Computed values

Within r2SCAN+SOC, V3Mo3Sb2 (R32) is found to have a formation energy from the elements of -0.15 eV atom⁻¹. Ga<sub>3</sub>PtPd<sub>2</sub>Mg<sub>3</sub> (P-62m, hexagonal) was studied in OFR2 (remark: doubtful: it includes the strain energy of another functional's geometry), where its formation energy from the elements equals -0.59 eV atom⁻¹. Experiment gives TiZrO4 (Pbcn) a formation enthalpy of -2024.1 kJ/mol (298 K). TiZrO<sub>4</sub> (I-4m2, tetragonal) was studied in MACE-MPA-0 (machine-learned potential), where its formation energy from the elements equals -3.33 eV atom⁻¹. SnMg<sub>7</sub> (P-6m2, hexagonal) was studied in hybrid DFT (HSE06) (remark: doubtful: it includes the strain energy of another functional's geometry), where its formation energy from the elements equals -0.04 eV atom⁻¹. FePt2In (P4/mmm) was studied in PET-OMat-S (machine-learned potential) (remark: not the ground state), where its formation energy from the elements equals -0.26 eV atom⁻¹. ZrYPSe (R3m, rhombohedral) was studied in LAK, where its formation energy from the elements equals -1.62 eV atom⁻¹. Within DFT (r2SCAN), Li<sub>3</sub>POSe<sub>3</sub> (Cm, monoclinic) is found to have a formation energy from the elements of -1.26 eV atom⁻¹. Within hybrid DFT (HSE06), RuNiZn2 (P4/mmm) is found to have a formation energy from the elements of -0.05 eV atom⁻¹. Al2InGaN4 (Amm2) was studied in DFT-PBEsol, where its formation energy from the elements equals -0.85 eV atom⁻¹. ZnCd<sub>2</sub>Mg<sub>3</sub>Se<sub>6</sub> (P3m1, trigonal) was studied in PET-OMat-S+D3(BJ) (machine-learned potential), where its formation energy from the elements equals -0.89 eV atom⁻¹. CaInO2I (C2/m) was studied in PBEsol+D3(BJ) (remark: doubtful: it includes the strain energy of another functional's geometry), where its formation energy from the elements equals -2.10 eV atom⁻¹. Within hybrid DFT (HSE06), SnZr<sub>2</sub>Mg (I4/mmm, tetragonal) is found to have a formation energy from the elements of -0.37 eV atom⁻¹. Within DFT (r2SCAN), Rb5Li3O4 (P-43m) is found to have a formation energy from the elements of -1.00 eV atom⁻¹. Within rMS-RPBEl, TiPtZn (Cmcm) is found to have a formation energy from the elements of -0.76 eV atom⁻¹. Within mBEEF, InPdAgLa (R3m, rhombohedral) (remark: doubtful: it includes the strain energy of another functional's geometry) is found to have a formation energy from the elements of -0.65 eV atom⁻¹. B<sub>6</sub>P<sub>2</sub>AsSb<sub>3</sub> (P3m1, trigonal) was studied in PET-OMat-S (machine-learned potential), where its formation energy from the elements equals 0.20 eV atom⁻¹.